First-principles data

amorphous Si₃N₄ with surface densities of 4.3 NH₂ and 4.3 NH per nm², reaction N-H* + butanal → N-(butanal·H)*, 1.16 nm² of surface per supercell; HSE06-D3(BJ)//r2SCAN+rVV10 (remark: r2SCAN+rVV10 missed its lab check on barriers; its edge-sharing tetrahedra may be unusually reactive; one patch of a glass that a learned potential made; the slab has a lower form); E_a from the adsorbed state: 0.77 eV; E_TS relative to the separated reactants: 0.04 eV
otherwise H-terminated Si(110), reaction PH3(g) → PH2* + H* (dissociative adsorption) at two bonded surface atoms (bare Ge and bare Ge), slab model with a 1.25 nm² lateral cell; rev-vdW-DF2//r2SCAN+rVV10 (remark: r2SCAN+rVV10 missed its lab check on barriers); activation barrier from the adsorbed state: 0.79 eV; E_TS relative to separated reactants: 0.05 eV; reverse barrier: 1.46 eV
H-terminated Si(100)-(2×1), one H per surface dimer atom, reaction Si-H* + BuSH → Si-SBu* + H2 (BuSH = butanethiol), 1.18 nm² of surface per supercell; r2SCAN+rVV10 (remark: this method missed its lab check on barriers); E_a from the adsorbed state: 1.63 eV; E_TS relative to the separated reactants: 1.27 eV
amorphous Al₂O₃ film surface with an areal OH density of 7.2/nm², reaction acetone → C3H5O* + H* (as an enolate), 1.11 nm² of surface per supercell; rev-vdW-DF2//r2SCAN+rVV10 (remark: r2SCAN+rVV10 missed its lab check on barriers; a lower path may exist; includes a surface proton's move; one patch of a glass that a learned potential made; other bonds change too; the slab has a lower form); E_a from the adsorbed state: 1.09 eV
bare (001) surface of monoclinic WO₃, etch step HF(g) → F (on 1 W) + H (on 1 O) (HF splitting its H-F bond, starting over W and O), periodic surface cell, 1.08 nm² in area; rev-vdW-DF2//r2SCAN+rVV10 (remark: not checked against measurements); intrinsic activation energy (relative to the adsorbed reactant): 0.61 eV; transition state energy with respect to the separated reactants: -0.08 eV; reverse barrier: 0.23 eV
pristine Pt(111), reaction Hf(NEtMe)4 → C12H31HfN4* + H* (by C-H scission; Hf(NEtMe)4 = tetrakis(ethylmethylamido)hafnium), 1.07 nm² of surface per supercell; r2SCAN+rVV10 (remark: this method missed its lab check on barriers; crowded by its periodic images; its electronic state is in doubt); E_a from the adsorbed state: 0.74 eV; E_TS relative to the separated reactants: -3.48 eV
pristine TiN(100), reaction SiH3(NSi2H6) → SiH2(NSi2H6)* + H*, 1.16 nm² of surface per supercell; r2SCAN+rVV10 (remark: this method missed its lab check on barriers); E_a from the adsorbed state: 1.03 eV; E_TS relative to the separated reactants: -0.88 eV
SiO₂(101) (α-cristobalite) with a surface hydroxyl density of 4.9 nm⁻² in the form of single silanols, etch step (*O)Si(OH)3 + H2O(g) + H2O(g) → *OH + H2O(g) + Si(OH)4(g) (H2O breaking the last Si-O back bond, with a second H2O as the proton's relay; once the site has reacted with 2 H2O), periodic surface cell, 1.63 nm² in area; RPBE//r2SCAN+rVV10 (remark: r2SCAN+rVV10 missed its lab check on barriers; a higher saddle may lie on the way; the saddle covers only a later part of the step); intrinsic activation energy (relative to the adsorbed reactant): 2.85 eV; transition state energy with respect to the separated reactants: 2.11 eV
aminated m-HfO₂(001) with 3.8 bridging NH₂ and 3.8 bridging OH per nm², etch step *Hf + *NH2 + HF(g) + NH3(g) → *Hf-F + NH3(g) + NH3(g) (HF turning NH2 into NH3, with NH3 as the proton's relay), periodic surface cell, 1.06 nm² in area; rev-vdW-DF2//r2SCAN+rVV10 (remark: not checked against measurements; a lower path may exist; the surface is metastable, as it has a lower form); intrinsic activation energy (relative to the adsorbed reactant): 0.06 eV; transition state energy with respect to the separated reactants: -1.18 eV; transition-state energy relative to the adsorbed products: 0.61 eV
bare Ru(0001), reaction MoO2Cl2 → MoOCl2* + O* (dissociative adsorption), 1.01 nm² cell; rev-vdW-DF2//r2SCAN+rVV10 (remark: r2SCAN+rVV10 missed its lab check on barriers; a higher saddle may lie on the way; the saddle covers only a later part of the step; the saddle may be that of another motion); activation barrier from the adsorbed state: 0.60 eV; E_TS relative to separated reactants: -2.53 eV
otherwise H-covered Ge(001)-2×1, reaction Si2H6(g) → Si2H5* + H* (dissociative adsorption) at the two atoms of one dimer (bare Ge and bare Ge), 2.56 nm² cell; r2SCAN+rVV10 (remark: this method missed its lab check on barriers); activation barrier from the adsorbed state: 0.47 eV; E_TS relative to separated reactants: -0.01 eV; reverse barrier: 1.78 eV; overall barrier height, largest energy difference between any state and a later, higher one: 0.47 eV